Calculated properties

[PBEsol ΔSCF on HSE06 geometries] SiO2/4H-SiC structure with polar interfaces, Si atom (bonded to 4 C at 1.84 to 1.92 Å; bonded to the added C; 5.7 Å into the 4H-SiC from the interface at the Si face (0001) of 4H-SiC) at interstitial C (charge +2; 6.8 Å into the 4H-SiC from the interface at the Si face (0001) of 4H-SiC) in a stack (remark: atoms' shifts narrowly missed their lab check; one small model of the interface; the frozen core made Si's shifts 12% too large in test molecules): core-level Si 2p binding-energy shift (relative to the mean line inside the 4H-SiC without the defect) = 1.17 eV, initial-state part of the Si 2p shift (relative to the mean line inside the 4H-SiC without the defect) = 1.27 eV, final-state (screening) part of the Si 2p shift (relative to the mean line inside the 4H-SiC without the defect) = -0.10 eV
[r2SCAN+rVV10] Ca-doped tetragonal (P42/nmc) ZrO2 with Ca on 6.25% of cation sites and compensating vacancies on 3.12% of O sites, in-plane lattice fixed to the polar phase's (111) plane at +2% biaxial strain, most stable orientation of this phase, one Zr30Ca2O62 special quasirandom structure (remark: this method missed its lab check; the tetragonal cell is distorted, and is tetragonal only on average): energy relative to the monoclinic film = -48.0 meV per formula unit
[PBE0-D3(BJ) on r2SCAN+rVV10 geometries] In2O3 glass, reaction In-O + HCl → In-Cl + H-O of one molecule with one In-O bond, at one 2.02 Å bond selected for low product energy, attacked In coordinated by 5 O, leaving O by 3 In, In–O–In angles of 91° and 119° to the breaking bond (remark: a learned potential made the glass): calculated gap of the cell at Γ (before the molecule comes) = 2.84 eV
[PW6B95-D3(BJ)//ωB97X-D3(BJ)] intermediate of the gas-phase ligand exchange Rh(acac)(cod) + SiH2Cl2 → RhH(cod) + SiHCl2OC(CH3)(CHC(CH3)(O)), singlet, whose only reacting bonds are the old Rh-O and the new Rh-H, off the path; acac: acetylacetonate, cod: 1,5-cyclooctadiene (remark: not checked against measurements): enthalpy at 298 K relative to the separated reactants = -17.8 kJ/mol
[r2SCAN-D4//ωB97X-D3(BJ)] the gas-phase abstraction Ru(C2H5)Cp(CO)2 + O → Ru(C2H4)Cp(CO)2 + OH (remark: the same calculation in ωB97M-V missed its lab check on transition metals' reaction enthalpies): reaction enthalpy at 298 K = -75.4 kJ/mol
[harmonic transition-state theory on r2SCAN+rVV10//rev-vdW-DF2] reaction Ir(C2H4)2(acac)* → Ir(C2H4)2* + acac* on Ir(211) precovered with 4.4 Al per nm², 1.82 nm² cell, acac: acetylacetonate (remark: the same calculation in rev-vdW-DF2 missed its lab check on clean surfaces' barriers; the barrier may be far too high, as the path may not begin at the reactant's lowest pose; no saddle was found on the path; may be too fast, as any rise to the separated fragments isn't counted): log10 of the reaction probability per collision from the gas (300 °C) = 0.0
[transition-state theory on RPBE with r2SCAN+rVV10's prefactor] adsorbed Au monomer on compressively strained Al(111) (1.5%, biaxial) (remark: not checked against measurements; only a scale, as the barrier is under 3 kT): rate per path of hopping in the easiest direction (250 °C) = 1e+11 s⁻¹, rate per path of hopping in the easiest direction (400 °C) = 1.8e+11 s⁻¹
[HISS] interstitial O near the interface of amorphous HfO2 on amorphous Al2O3, 4.4 Å into the amorphous HfO2 from interface 2, bonded to 1 Hf + 2 O at charge +2, bonded to 3 Hf at charge -2, Fermi level at the VBM of amorphous HfO2, against O2 molecules (remark: one site in one model; not converged with the cell's size; not checked against measurements): formation energy (charge -1) = 3.27 eV, formation energy (charge -2) = 4.35 eV
[RPBE//r2SCAN+rVV10] rearranged form of bare monoclinic ZrO2(001), after replacing 2.8 O per nm² by S, A = 1.07 nm² per surface cell: shift of the vacuum level from the unmodified surface (against the potential deep in the slab) = 0.53 eV
[DD-PBE0 on HSE06 geometries] 3C-SiC, Sc_Si, 3C polytype, charge 0, spin 1/2, about C3v symmetry, nucleus: Si with 4 C at 1.84 to 1.90 Å, 3.86 Å from the atom with the most spin, mean of 6 alike: net spin on the atom (in its Voronoi cell) = 0.000 electrons
[LAK on r2SCAN geometries] amorphous 3:1:1 indium-gallium-zinc oxide, Ga atom (bonded to 5 O; 3.36 Å from the defect) at an O vacancy holding two H (charge 0; as two H on metals; the missing O was bonded to 2 In and 1 Ga; nearest metals In at 1.8 Å, Ga at 2.0 Å, In at 2.9 Å, Zn at 3.1 Å and In at 3.3 Å) (remark: such values missed their lab check; a learned potential made the glass; includes a lasting rearrangement of the glass): quadrupole coupling C_Q of ⁷¹Ga = -17.7 MHz
[rev-vdW-DF2] a-SiO2 with 4.1 surface OH sites per nm², band of the antisymmetric Si-O stretch of O bonded to two Si (mixed with the Si-O stretch of OH bonded to Si; bend of OH bonded to Si; the lower in wavenumber of 2 such; 2 modes per cell) at the reacting site after the step O-H* + O-Si(nPr)Cl2* → (O)2Si(nPr)Cl* + HCl (earlier: Si(nPr)Cl3 binds at O-H and loses Cl as HCl), A_cell = 1.5 nm² (remark: not checked against measurements; one small patch, and a learned potential made the glass; the product may have lower forms): infrared intensity (per cell, field normal to the surface) = 58 km/mol
[binary-encounter-Bethe (BEB) theory on G0W0 levels//ωB97X-D3(BJ)] gaseous GaBr3(py), name: tribromo(pyridine)gallium (remark: this method missed its lab check): peak total electron-impact ionization cross section = 28.2 Å²
[HSE06 on r2SCAN+rVV10 geometries] bilayer of BiTeCl (Cl-Bi-Te from the bottom) on BiTeCl (Te-Bi-Cl from the bottom) in AbC AbC stacking, sites labeled bottom to top, uppercase for anions and lowercase for cations (remark: not checked against measurements): calculated band gap = 2.37 eV
[LAK on r2SCAN geometries] GaP (F-43m) with Sn replacing 1.56% of the Ga atoms (3.9×10²⁰ cm⁻³), neutral dopants on a regular lattice, r2SCAN cell of the dopant-free crystal, SOC off (remark: the same calculation in HSE06 missed its lab check): optical effective mass (undoped host with as many electrons in rigid bands) = 0.400 m_e, unscreened plasma energy (undoped host with as many electrons in rigid bands) = 1.15 eV
[DFT (r2SCAN)] F impurity at the (11-23) symmetric tilt boundary with [1-100] tilt axis in hexagonal close-packed Ru, solute on the most highly compressed Ru site, 0.83 nm² of boundary per solute atom (remark: this method missed its lab check): segregation energy from a substitutional site in bulk Ru (negative if bound) = -0.41 eV
[r2SCAN+rVV10//rev-vdW-DF2] Si2H6* + Br* ⟶ SiH3SiH2* + HBr* over the Si-terminated tetragonal-phase WSi2(112) slab precovered with 6.4 Br atoms per nm², lateral cell area: 1.24 nm² (remark: the same calculation in rev-vdW-DF2 missed its lab check on clean surfaces' barriers; the layer has a lower arrangement that the search missed; the surface itself rearranges; the layer rearranges into a higher form than its reference, and a lower one may exist): energy of the transition state less that on the clean surface, both relative to the gas = 1.57 eV
[PBEsol on r2SCAN+rVV10 geometries] HfN/ZnO/HfN stack in short circuit ((0001)-oriented wurtzite film, N-terminated (111) electrodes), sharp-interface monodomain model, 8 cation planes, HfN (NaCl prototype, Fm-3m) strained to the film's in-plane cell (remark: not checked against measurements; an electrode reconstructed; sensitive to the k-mesh; carriers spilled into the film in r2SCAN+rVV10, so barriers and fields reflect a pinned band edge, not the interface): out-of-plane electric field in the film (negative if it opposes the polarization) = 4.6 MV/cm
[r2SCAN+rVV10] polar orthorhombic (Pca21) ZrO2 with Ti on 12.5% of the cation sites, (001) film at 0% biaxial strain, one quasi-random Zr28Ti4O64 cell, uniform polarization reversal through the tetragonal structure: mean travel of the anions relative to the cations = 0.542 Å, effective charge of an anion over its travel = -1.97 e
[r2SCAN+rVV10] beta-Si3N4 (0001) (clean surface), N atom (bonded to C and Ta) of intact adsorbed Ta(NtBu)(NEt2)3, adsorbed at a surface density of 0.67 × 10¹⁴ per cm² (remark: the surface is metastable, as it has a lower form): bond length N-C = 1.44 Å, bond length N-Ta = 1.75 Å, height above the adsorbate-free surface's top heavy atom = 2.9 Å
[rev-vdW-DF2] RuH* → Ru* + H* on the Al,Ru-terminated (110) face of RuAl (remark: this method missed its lab check; the top lies below the separated reactants or products): activation barrier from the adsorbed reactant = -0.01 eV
[hybrid DFT (HSE06)] β-Ga2O3 [C2/m], Fe on Ga's site next to Hf on Ga's site, charge +1, spin 5/2, on the Ga site with 6 O at a mean 2.00 Å and the Ga site with 6 O at a mean 2.00 Å, about C1 symmetry, nucleus: O with 2 Ga at 1.84 to 1.95 Å and 1 Fe at 1.92 Å, 1.92 Å from the atom with the most spin: isotropic ¹⁷O hyperfine coupling a = -14.0 MHz, axial ¹⁷O hyperfine coupling b (A∥ = a + 2b) = -2.65 MHz, quadrupole coupling eQVzz/h of ¹⁷O = 4.18 MHz, field-gradient asymmetry η = 0.76, net spin on the atom (in its Voronoi cell) = 0.158 electrons, net s spin on the atom (in its PAW sphere) = 0.009 electrons
[optB88-vdW//rev-vdW-DF2] AlH3* + CuI* -> AlH3I* + Cu* on Al/Cu-terminated η2 CuAl (001) (lattice parameters b < c < a) (remark: this method puts whole depositions too far uphill): reaction energy (each species adsorbed separately) = 0.26 eV
[DD-r2SCAN] rutile (TiO2), Hg_Ti, N↑ − N↓ equivalent to 0 μB at q = +2 and 1 μB at q = +1 (remark: one charge is never the lowest (negative U); depends on the cell's size; such values missed their lab check): vertical emission energy if radiative (electron capture at charge +2) = 1.50 eV, vertical photoionization energy (electron release from charge +1) = 3.42 eV